DFT results

formula, symmetry, system, method, remark, result
Bi₆IrO₁₂, R-3, -, HSE06, -, computed energy band gap 1.5 eV
Sr2Au3As, Fmmm, -, r2SCAN+rVV10, -, volume per atom 25 Å³ per atom
ZnIn2SnP4, I-42m, -, r2SCAN's bands fitted to HSE06's (with spin-orbit coupling), -, "band-gap energy of the bands employed, from HSE06 with spin-orbit coupling (SOC) 1.49 eV"
ScMgMo, P4/nmm, -, r²SCAN, -, "λ × mean-squared phonon energy from r2SCAN (SOC correction included, if any) 176 meV²; ω_log (r2SCAN, with any SOC correction) 20.3 meV"
stannite Cu₂MgSnS₄, -, -, DD-r2SCANH with spin-orbit coupling, -, difference between the lowest direct and fundamental band gaps (E_dir − E_g) in DD-r2SCANH 0.00 eV
Mg8Au6Al, R-3, (0001) surface, r²SCAN, -, WF 3.4 eV
Y₂Ni₂Se, R-3m, -, r²SCAN, -, enthalpy of formation -1.1 eV atom⁻¹
In2Se2S, P61, -, Slack's formula on r2SCAN's elastic constants, -, lattice thermal conductivity at 300 K from the Slack model 0.62 W/(m K)
ScAlSi, P-62m, -, "Meep, on r2SCAN", -, photomask dense-line image contrast 91.6 %; mask ΔBF between two pitches 11.4 nm
KCu2VSe4, Ama2, -, r2SCAN+rVV10, -, mass per unit volume 4.62 g/cm³; energy relative to competing phases -3 meV/atom; atomisation energy per atom 3.92 eV atom⁻¹
Zr3O, R-3c, -, "r2SCAN, intrinsic part, bands filled at 300 K", -, intrinsic spin Hall conductivity calculated with r²SCAN -103 ħ/e S/cm
Ti2Pt, I4/mmm, (103) surface, r²SCAN, -, surface energy γ 2.0 J/m^2
KNdW2O8, C2/m, -, HSE06, -, mass per unit volume 6.72 g/cm³; energy relative to competing phases -36 meV/atom
CdGaAsS, R3m, -, DD-RSH-CAM with spin-orbit coupling, -, computed lowest direct band-to-band transition energy minus band gap in DD-RSH-CAM 0.00 eV
ScPt₂In₂, P-3m1, -, r²SCAN, -, "r2SCAN electron-phonon resistivity at 300 K in the lowest-resistivity direction 6.22 μΩ-cm; ρ_max/ρ_min over crystal directions in r2SCAN 1.90; r2SCAN electron-phonon resistivity at 77 K in the Ziman approximation 1.65 μΩ-cm; r2SCAN relative temperature coefficient of the electron-phonon resistivity, d(ln ρ)/dT, at 300 K 0.354 % per K; Drude momentum relaxation time at T = 300 K calculated with r²SCAN 22.7 fs; r2SCAN plasma frequency 4.88 eV"
1T-TaSe₂, -, -, "Meep, on r2SCAN+rVV10", -, wire-grid PER at 365 nm 9.9 dB; wire-grid polarizer transmittance at 365 nm 77 %
Ag₂CdGeTe₃S, Cm, (11-2) surface plane, r2SCAN+rVV10, -, surface energy γ 0.4 J/m^2
alpha-CsSb, -, -, r²SCAN, -, magnetization M 0.0 Bohr magnetons per atom
Ti₃GeO₈, C222, "gap: HSE06, wavelength: 589, thickness: 500", "r2SCAN with independent particles and HSE06's gap, where absorption reaches 1 per μm", -, photon energy at α = 1 × 10⁴ cm⁻¹ 4.20 eV
Sc₅TeSe₅, C2/m, -, r²SCAN, -, computed energy band gap 0.0 eV
chalcopyrite CdSnP₂, -, (100) surface plane, r2SCAN+rVV10, -, surface energy γ 0.8 J/m^2
Sr2NiSi, R3m, -, PBEsol, -, enthalpy of formation -0.4 eV atom⁻¹
Li₈Pb₃, R-3m, -, "r2SCAN+rVV10, from the optical spectrum", -, Drude plasma frequency 4.05 eV
MgBe₂Se₃, Cc, -, r2SCAN's bands fitted to HSE06's (with spin-orbit coupling), -, "band-gap energy of the bands employed, from HSE06 with spin-orbit coupling (SOC) 3.41 eV"
HgBeSe₂, I-42d, -, "AMSET without the carriers' screening of phonons (r2SCAN's bands fitted to HSE06's, with spin-orbit coupling)", -, "electron mobility at 900 K (AMSET) 42 cm²/Vs; maximum n-type power factor at 900 K (AMSET) 3.4 μW/(cm K²); Seebeck coefficient calculated with AMSET at 900 K and an electron concentration of 10¹⁹ cm⁻³ -219 μV K⁻¹; peak n-type ZT at 900 K with an assumed lattice thermal conductivity 0.25; μ_e (AMSET, 900 K, second-best axis) 46 cm²/Vs; polar optical phonon scattering rate of electrons in the pure crystal at 900 K 202.5 per ps"
Ti₃Ru₄Si, R-3m, -, G0W0@r2SCAN, -, electron IMFP at 5 eV (G0W0) 1.3 nm
HgZnS₂, R3m, -, r2SCAN's bands fitted to HSE06's (with spin-orbit coupling), -, "band-gap energy of the bands employed, from HSE06 with spin-orbit coupling (SOC) 1.38 eV"
La₂ZnMnO₆, R-3, -, r²SCAN, -, enthalpy of formation -2.9 eV atom⁻¹
Nd₂Co₂Al, Immm, -, r²SCAN, -, enthalpy of formation -0.2 eV atom⁻¹
CdSnAsP, Cc, (22-1) surface plane, r²SCAN, -, surface energy γ 0.7 J/m^2
Ca₆MnAl(BO₃)₆, P-1, -, Boltzmann equation in r2SCAN+U, without scattering by spins, "lattice thermal conductivity anisotropy κ_max/κ_min at 300 K (r2SCAN+U, BTE) 1.42; r2SCAN+U BTE phonon thermal conductivity κ_ph in the direction of poorest heat conduction at 300 K 1.52 W/(m K); average lattice thermal conductivity at 300 K (r2SCAN+U) 1.74 W/(m K)"
MgTaN₂, I4₁/amd, -, "r2SCAN, quasi-harmonic to first order", -, r²SCAN orientation-averaged coefficient of linear thermal expansion at 300 K 8.5 ×10⁻⁶ K⁻¹; r2SCAN average linear TEC in the range 300–1000 K 10.03 ×10⁻⁶ K⁻¹; mode-averaged Grüneisen parameter at 300 K calculated with the r²SCAN functional 2.12; thermal pressure coefficient αK_T at 300 K calculated with r²SCAN 6.38 MPa/K